[r2SCAN+rVV10] α-cristobalite SiO2(101) surface with 4.9 single silanol groups per nm², band of the bend of OH bonded to Hf (mixed with the torsion of OH bonded to Si; one mode per cell) at the reacting site before the step O-HfCl2(OH)* + H2O → O-HfCl(OH)2* + HCl (earlier: HfCl4 binds at O-H and loses Cl as HCl, then H2O replaces the grafted group's Cl with OH, releasing HCl), supercell cross-section 1.6 nm² (remark: not checked against measurements): IR intensity per cell from the dynamic dipole normal to the surface = 21 km/mol
[PBEsol] β-Si3N4(10-10) surface terminated with 4.5 NH2 and 4.5 NH per nm², band of the wag of NH2 bonded to Si (one mode per cell) at the reacting site after the step N-H* + SiMe3(NMe2) → N-SiMe3* + HNMe2, supercell cross-section 1.3 nm² (remark: not checked against measurements; the product may have lower forms; less sure, as it couples to atoms that were held; rough, from few k-points): in-plane IR intensity per cell (x + y) = 610 km/mol
[r2SCAN+rVV10] bare Si(001)-2×1, band of the Si-H stretch of SiH bonded to three Si (one mode per cell) at the reacting site after the step SiH3Cl(g) → SiH2Cl* + H* (at the two atoms of one dimer (bare Si and bare Si)), supercell cross-section 2.4 nm² (remark: not checked against measurements; the product may have lower forms): IR intensity per cell from the dynamic dipole normal to the surface = 9.3 km/mol